Computed values

Compound & Space group & Case & Functional & Remark & Result \\
\hline
two adjacent Se vacancies on the same face of suspended single-layer 1T-ZrSe$_2$ & - & - & rev-vdW-DF2 & a shallow level, mostly set by the cell's size; depends on the cell's size; such values missed their lab check & E(0/+1) - E$_{VBM}$ 0.29 eV; E$_{CBM}$ - E(0/+1) 0.17 eV; (+1/0) transition level referenced to vacuum -5.47 eV \\
ferroelectric LiTaO3 & R3c & La on Li's site & DD-RSH-CAM & less sure for a partly filled d or f shell & E(+1/+2) - E$_{VBM}$ 5.88 eV; E$_{CBM}$ - E(+1/+2) 0.74 eV \\
calcium fluoride (CaF$_2$) & Fm$\bar{3}$m, No. 225 & Ru$_{i}$ defect & r²SCAN with HSE06 band edges & a lower state may be missing; less sure for a partly filled d or f shell; an unsure finite-size correction; a charge may not be stable; the host's gap may be too narrow & E(-3/-2) - E$_{VBM}$ 9.07 eV; E$_{CBM}$ - E(-3/-2) 0.37 eV \\
BN & F-43m & interstitial Mo & HSE06 hybrid DFT & a lower state may be missing; less sure for a partly filled d or f shell; a charge may not be stable; the host's gap may be too narrow; this method missed its lab check & E(+2/+3) - E$_{VBM}$ 1.48 eV; E$_{CBM}$ - E(+2/+3) 4.31 eV \\
beta-Ga$_2$O$_3$ & C2/m, No. 12 & Zr$_{Ga}$ defect, 4i lattice site, nearest-neighbour shell of 6 O atoms, mean separation 2.00 Å & DD-RSH-CAM + a hydrogenic model with r²SCAN's band mass & less sure for a partly filled d or f shell; the host's gap may be too wide; this method missed its lab check & E(0/+1) - E$_{VBM}$ 5.71 eV; E$_{CBM}$ - E(0/+1) 0.03 eV \\
an extra Ga atom in amorphous Si2N2O & - & mean over cells' lowest sites & r2SCAN meta-GGA & not checked against measurements; a learned potential made the glass; the guest binds to a flaw of the glass in some cells; inside a band & E(+1/+3) - E$_{VBM}$ -0.07 eV \\
β-Si$_3$N$_4$ & - & Sb$_{N}$ defect, at the N site with 3 Si neighbors (average distance 1.74 Å), spin moment 0 μB in the +4 charge state and 1 μB in the +3 charge state & DD-r²SCAN & it has rearranged away from the named sites; an unsure charge correction & E(+3/+4) - E$_{VBM}$ 0.45 eV; E$_{CBM}$ - E(+3/+4) 6.50 eV \\
indium gallium zinc oxide (InGaZnO$_4$) & P2/m, No. 10 & nearest-neighbor Zn$_{Ga}$–V$_{O}$ pair, no cation disorder, lowest-energy defect geometry at each charge & DD-r²SCAN & not checked against measurements & E(-1/+1) - E$_{VBM}$ 3.53 eV; pressure derivative of the (+1/-1) level position above the valence-band maximum -24 meV/GPa; shift per unit pressure of the (+1/-1) trap depth measured from the conduction band edge, E$_C$ − E$_T$ 47 meV/GPa \\
substrate-free 1L-GaSe with one adsorbed F atom & - & - & HSE06 hybrid DFT & the same atoms are lower as another defect; such values missed their lab check & E(0/+1) - E$_{VBM}$ 0.94 eV; E$_{CBM}$ - E(0/+1) 1.91 eV; (+1/0) transition level referenced to vacuum -5.37 eV; E(-1/0) - E$_{VBM}$ 1.61 eV; E$_{CBM}$ - E(-1/0) 1.24 eV; (0/-1) transition level referenced to vacuum -4.70 eV \\
Ti on Mo's site beside a vacancy of Se in free-standing monolayer 2H-MoSe2 & - & - & rev-vdW-DF2 & such values missed their lab check & E(-2/-1) - E$_{VBM}$ 1.42 eV; E$_{CBM}$ - E(-2/-1) 0.08 eV; (-1/-2) transition level referenced to vacuum -4.12 eV \\
N-doped puckered GeSe monolayer, N on the Se sublattice, free-standing & - & - & HSE06 hybrid DFT & such values missed their lab check & E(0/+1) - E$_{VBM}$ -0.05 eV; E$_{CBM}$ - E(0/+1) 1.96 eV; (+1/0) transition level referenced to vacuum -5.17 eV; E(-1/0) - E$_{VBM}$ 0.52 eV; E$_{CBM}$ - E(-1/0) 1.39 eV; (0/-1) transition level referenced to vacuum -4.59 eV \\
N_O defect in a-In-Ga-O (In/Ga = 3/1) & - & O site, original bond lengths 2.01 Å (Ga) and 2.07, 2.08, 2.28 Å (In) & r2SCAN meta-GGA & a learned potential made the glass; not checked against measurements, and a related check on crystals missed; one site in one model & E(-1/+1) - E$_{VBM}$ 0.81 eV \\
MgO & Fm-3m & Rh on Mg's site & G0W0 from r²SCAN + r²SCAN relaxation energies & less sure for a partly filled d or f shell; the host's gap may be too narrow; not converged with the cell's size; not checked against measurements & E(0/+1) - E$_{VBM}$ 4.35 eV \\
Si on Mo's site in free-standing monolayer 2H-MoTe2 & - & - & HSE06 hybrid DFT & such values missed their lab check & E(+1/+2) - E$_{VBM}$ -0.33 eV; E$_{CBM}$ - E(+1/+2) 1.90 eV; (+2/+1) transition level referenced to vacuum -5.55 eV; E(0/+1) - E$_{VBM}$ 0.20 eV; E$_{CBM}$ - E(0/+1) 1.37 eV; (+1/0) transition level referenced to vacuum -5.02 eV \\
zinc-blende GeSi & F-43m & Nb on Ge's site & DD-RSH-CAM & less sure for a partly filled d or f shell; a charge may not be stable & E(0/+1) - E$_{VBM}$ 0.18 eV; E$_{CBM}$ - E(0/+1) 0.83 eV; E(-1/0) - E$_{VBM}$ 0.33 eV; E$_{CBM}$ - E(-1/0) 0.68 eV \\
ordered In$_{0.75}$Al$_{0.25}$As & P$\bar{4}$3m, No. 215 & Si$_{i}$ defect, ordered phase of the alloy & HSE06 hybrid DFT & a charge may not be stable; a lower state may be missing; the guest may have taken a host atom's site; spin-orbit coupling matters here, and is left out; this method missed its lab check & E(+2/+4) - E$_{VBM}$ 0.20 eV; E$_{CBM}$ - E(+2/+4) 0.84 eV \\